Relaxed structures from a DFT study of (CH3)3CNH2 adsorbed on Rh(111) precovered with 6.0 Cl per nm²

They can include metastable forms and reference structures, such as a clean host or a free molecule. Learned potentials proposed many of the starting structures, and made any amorphous part.

A slab (C4Cl6H11NRh64), relaxed in rev-vdW-DF2 with the first 32 atoms held:
86
Lattice="10.7803 0 0 -5.3901 9.336 0 0 0 25" pbc="T T F"
Rh 0 1.556 6
Rh 2.695 1.556 6
Rh 5.39 1.556 6
Rh 8.085 1.556 6
Rh -1.347 3.89 6
Rh 1.347 3.89 6
Rh 4.043 3.89 6
Rh 6.738 3.89 6
Rh -2.695 6.224 6
Rh 0 6.224 6
Rh 2.695 6.224 6
Rh 5.39 6.224 6
Rh -4.043 8.558 6
Rh -1.348 8.558 6
Rh 1.348 8.558 6
Rh 4.043 8.558 6
Rh 1.347 0.778 8.2
Rh 4.043 0.778 8.2
Rh 6.738 0.778 8.2
Rh 9.433 0.778 8.2
Rh 0 3.112 8.2
Rh 2.695 3.112 8.2
Rh 5.39 3.112 8.2
Rh 8.085 3.112 8.2
Rh -1.347 5.446 8.2
Rh 1.347 5.446 8.2
Rh 4.043 5.446 8.2
Rh 6.738 5.446 8.2
Rh -2.695 7.78 8.2
Rh 0 7.78 8.2
Rh 2.695 7.78 8.2
Rh 5.39 7.78 8.2
Rh 2.689 0.001 10.359
Rh 8.084 0.014 10.367
Rh -1.338 2.329 10.367
Rh 1.356 2.336 10.403
Rh 6.728 2.328 10.361
Rh 4.033 2.352 10.373
Rh -2.694 4.673 10.371
Rh -0.019 4.663 10.364
Rh 2.691 4.681 10.384
Rh 5.404 4.663 10.37
Rh -1.357 7.008 10.431
Rh 1.338 7 10.36
Rh 4.048 7.002 10.361
Rh 6.737 6.994 10.414
Rh 0.004 9.328 10.369
Rh 5.384 9.33 10.392
Rh 8.077 1.539 12.514
Rh 2.675 1.592 12.542
Rh 5.397 1.565 12.514
Rh -1.344 3.89 12.509
Rh 6.738 3.88 12.512
Rh 2.685 6.232 12.502
Rh -4.058 8.545 12.534
Rh -1.349 8.547 12.547
Rh 1.329 8.569 12.532
Rh 4.065 8.576 12.541
Rh 0.018 1.539 12.566
Rh 1.332 3.889 12.557
Rh 4.05 3.906 12.553
Rh -0.024 6.217 12.567
Rh 5.407 6.208 12.563
Rh -2.692 6.26 12.696
Cl 4.077 0.936 14.41
Cl 2.662 7.944 14.418
Cl 7.806 2.858 14.472
Cl 0.599 4.985 14.551
Cl 4.651 5.052 14.587
N -2.772 5.915 14.837
H -3.44 8.551 14.848
Cl 0.124 1.436 14.852
H 7.125 5.389 14.902
H -2.026 5.221 14.982
H -0.89 7.745 15.286
H 6.028 7.614 15.62
C -3.726 7.989 15.756
C -2.745 6.859 16.015
C -1.316 7.354 16.221
H -0.665 6.541 16.576
H -3.73 8.709 16.587
H -1.3 8.159 16.97
H 6.553 5.684 17.119
C -3.195 6.046 17.241
H -2.535 5.18 17.404
H -3.157 6.677 18.14

A slab (C4Cl6H11NRh64), relaxed in rev-vdW-DF2 with the first 32 atoms held:
86
Lattice="10.7803 0 0 -5.3901 9.336 0 0 0 25" pbc="T T F"
Rh 0 1.556 6
Rh 2.695 1.556 6
Rh 5.39 1.556 6
Rh 8.085 1.556 6
Rh -1.347 3.89 6
Rh 1.347 3.89 6
Rh 4.043 3.89 6
Rh 6.738 3.89 6
Rh -2.695 6.224 6
Rh 0 6.224 6
Rh 2.695 6.224 6
Rh 5.39 6.224 6
Rh -4.043 8.558 6
Rh -1.348 8.558 6
Rh 1.348 8.558 6
Rh 4.043 8.558 6
Rh 1.347 0.778 8.2
Rh 4.043 0.778 8.2
Rh 6.738 0.778 8.2
Rh 9.433 0.778 8.2
Rh 0 3.112 8.2
Rh 2.695 3.112 8.2
Rh 5.39 3.112 8.2
Rh 8.085 3.112 8.2
Rh -1.347 5.446 8.2
Rh 1.347 5.446 8.2
Rh 4.043 5.446 8.2
Rh 6.738 5.446 8.2
Rh -2.695 7.78 8.2
Rh 0 7.78 8.2
Rh 2.695 7.78 8.2
Rh 5.39 7.78 8.2
Rh 5.397 0.019 10.361
Rh 8.071 0.003 10.403
Rh 10.756 0.002 10.375
Rh 1.333 2.341 10.36
Rh 4.023 2.337 10.364
Rh 6.745 2.344 10.411
Rh 9.423 2.316 10.432
Rh -0.004 4.681 10.369
Rh 2.693 4.671 10.414
Rh 5.385 4.662 10.362
Rh 8.09 4.651 10.372
Rh -4.046 7.014 10.361
Rh -1.358 6.995 10.368
Rh 1.351 7.001 10.359
Rh 4.049 6.996 10.37
Rh -2.689 9.333 10.358
Rh -0.03 1.537 12.542
Rh 2.694 1.556 12.501
Rh 5.363 1.572 12.544
Rh 6.764 3.881 12.536
Rh -2.685 6.24 12.521
Rh -0.006 6.219 12.526
Rh 5.388 6.231 12.508
Rh -4.039 8.542 12.517
Rh -1.361 8.562 12.517
Rh 1.328 8.587 12.503
Rh -1.334 3.886 12.572
Rh 1.344 3.919 12.557
Rh 4.013 3.872 12.559
Rh 2.727 6.213 12.558
Rh 4.032 8.541 12.563
Rh 8.085 1.56 12.735
Cl 1.416 0.682 14.399
Cl 6.77 5.577 14.403
Cl -0.09 7.941 14.45
Cl 0.056 4.208 14.542
Cl 4.597 2.666 14.58
Cl 3.438 7.329 14.594
H 7.777 0.142 14.865
N 7.66 1.167 14.867
H 6.642 1.323 14.857
H 8.424 3.69 15.615
H -0.566 1.88 15.682
H 9.805 0.23 16.226
C 8.137 1.631 16.231
H 6.812 3.356 16.303
C 9.612 1.301 16.39
C 7.884 3.123 16.383
H 6.226 1.046 17.132
H 2.078 9.096 17.154
C 7.302 0.844 17.256
H -0.839 1.557 17.408
H 8.237 3.459 17.37
H 7.59 1.14 18.275

A slab (C4Cl6H11NRh64), relaxed in rev-vdW-DF2 with the first 32 atoms held:
86
Lattice="10.7803 0 0 -5.3901 9.336 0 0 0 25" pbc="T T F"
Rh 0 1.556 6
Rh 2.695 1.556 6
Rh 5.39 1.556 6
Rh 8.085 1.556 6
Rh -1.347 3.89 6
Rh 1.347 3.89 6
Rh 4.043 3.89 6
Rh 6.738 3.89 6
Rh -2.695 6.224 6
Rh 0 6.224 6
Rh 2.695 6.224 6
Rh 5.39 6.224 6
Rh -4.043 8.558 6
Rh -1.348 8.558 6
Rh 1.348 8.558 6
Rh 4.043 8.558 6
Rh 1.347 0.778 8.2
Rh 4.043 0.778 8.2
Rh 6.738 0.778 8.2
Rh 9.433 0.778 8.2
Rh 0 3.112 8.2
Rh 2.695 3.112 8.2
Rh 5.39 3.112 8.2
Rh 8.085 3.112 8.2
Rh -1.347 5.446 8.2
Rh 1.347 5.446 8.2
Rh 4.043 5.446 8.2
Rh 6.738 5.446 8.2
Rh -2.695 7.78 8.2
Rh 0 7.78 8.2
Rh 2.695 7.78 8.2
Rh 5.39 7.78 8.2
Rh 10.772 0.005 10.349
Rh -0.001 4.669 10.344
Rh 2.69 0.004 10.38
Rh 8.086 0.007 10.401
Rh 1.35 2.347 10.358
Rh 4.04 2.337 10.4
Rh 6.743 2.33 10.382
Rh 9.43 2.332 10.411
Rh -2.69 4.673 10.394
Rh 2.696 4.674 10.403
Rh 5.386 4.67 10.395
Rh -1.346 7.005 10.353
Rh 1.341 7.003 10.359
Rh 4.029 6.997 10.351
Rh 6.735 7 10.358
Rh -0.002 9.329 10.4
Rh 0.007 1.56 12.54
Rh 5.383 1.555 12.527
Rh -1.368 3.89 12.546
Rh 1.337 3.908 12.536
Rh 6.737 3.896 12.526
Rh -0.008 6.216 12.511
Rh 5.388 6.188 12.534
Rh -4.045 8.554 12.496
Rh 4.038 8.574 12.511
Rh 2.708 1.575 12.556
Rh 4.048 3.894 12.585
Rh -2.687 6.222 12.554
Rh 2.667 6.233 12.557
Rh -1.342 8.557 12.557
Rh 1.332 8.57 12.551
Rh 8.066 1.572 12.664
Cl 5.272 7.672 14.412
Cl 1.383 1.356 14.532
Cl -0.077 4.451 14.484
Cl -2.024 7.433 14.548
Cl 1.853 7.425 14.574
N 8.254 1.443 14.805
H 5.489 1.655 14.767
H 6.857 3.828 14.8
Cl 3.829 4.166 14.851
H 8.33 0.425 14.954
H 9.197 1.824 14.971
C 5.955 1.371 15.736
H 5.986 0.273 15.793
C 7.286 3.51 15.774
C 7.338 1.992 15.88
H 8.283 3.963 15.872
H 5.282 1.753 16.517
H 6.625 3.923 16.549
C 7.957 1.581 17.227
H 8.021 0.486 17.313
H 8.968 2.003 17.34
H 7.338 1.953 18.055

A slab (C4Cl6H11NRh64), relaxed in rev-vdW-DF2 with the first 32 atoms held:
86
Lattice="10.7803 0 0 -5.3901 9.336 0 0 0 25" pbc="T T F"
Rh 0 1.556 6
Rh 2.695 1.556 6
Rh 5.39 1.556 6
Rh 8.085 1.556 6
Rh -1.347 3.89 6
Rh 1.347 3.89 6
Rh 4.043 3.89 6
Rh 6.738 3.89 6
Rh -2.695 6.224 6
Rh 0 6.224 6
Rh 2.695 6.224 6
Rh 5.39 6.224 6
Rh -4.043 8.558 6
Rh -1.348 8.558 6
Rh 1.348 8.558 6
Rh 4.043 8.558 6
Rh 1.347 0.778 8.2
Rh 4.043 0.778 8.2
Rh 6.738 0.778 8.2
Rh 9.433 0.778 8.2
Rh 0 3.112 8.2
Rh 2.695 3.112 8.2
Rh 5.39 3.112 8.2
Rh 8.085 3.112 8.2
Rh -1.347 5.446 8.2
Rh 1.347 5.446 8.2
Rh 4.043 5.446 8.2
Rh 6.738 5.446 8.2
Rh -2.695 7.78 8.2
Rh 0 7.78 8.2
Rh 2.695 7.78 8.2
Rh 5.39 7.78 8.2
Rh -2.691 4.674 10.345
Rh 2.683 0.015 10.364
Rh 1.333 2.34 10.369
Rh 4.052 2.328 10.368
Rh 6.749 2.338 10.4
Rh 9.427 2.334 10.352
Rh 0.017 4.684 10.408
Rh 2.69 4.688 10.374
Rh 5.377 4.658 10.369
Rh -4.044 7.006 10.358
Rh -1.353 6.994 10.405
Rh 1.337 7.011 10.414
Rh 4.047 7.003 10.375
Rh -0.009 9.321 10.37
Rh 2.692 9.331 10.37
Rh 5.383 9.329 10.396
Rh -0.01 1.571 12.54
Rh 2.681 1.558 12.503
Rh 5.399 1.554 12.548
Rh 8.109 1.596 12.545
Rh -1.338 3.908 12.504
Rh 1.329 3.917 12.546
Rh 4.059 3.888 12.531
Rh 6.738 3.869 12.537
Rh -2.681 6.201 12.52
Rh 5.381 6.219 12.517
Rh 4.06 8.521 12.549
Rh -4.043 8.575 12.55
Rh -1.385 8.574 12.538
Rh 1.3 8.572 12.546
Rh 2.692 6.232 12.562
Rh -0.009 6.208 12.715
Cl 2.736 3.121 14.411
Cl 6.72 5.363 14.428
Cl 9.505 1.415 14.528
Cl 6.091 0.51 14.582
Cl 3.435 7.293 14.562
Cl -2.793 8.703 14.582
H -1.119 7.041 14.849
N -0.188 6.599 14.858
H 0.466 7.383 14.992
H -0.054 3.854 15.058
H -1.712 4.408 15.423
C -0.682 4.358 15.806
H 1.967 5.229 15.825
C -0.132 5.74 16.109
C 1.311 5.657 16.594
H -0.691 3.738 16.715
H -2.051 6.496 16.838
H 1.697 6.651 16.867
C -1.001 6.445 17.162
H -0.644 7.469 17.35
H 1.363 5.013 17.484
H -0.962 5.889 18.11
